First-principles data

Crystal & Space group & System & Method & Calculated gap between filled and empty levels [eV] \\
\hline
PbCdSn$_2$Se$_4$ & P$\bar{1}$ & neutral Pb-on-Se antisite ($\mathrm{Pb_{Se}}$) (next to 2 Cd, 1 Pb and 3 Sn), calculated in a cell of 32 atoms & HSE06 & 0.000 \\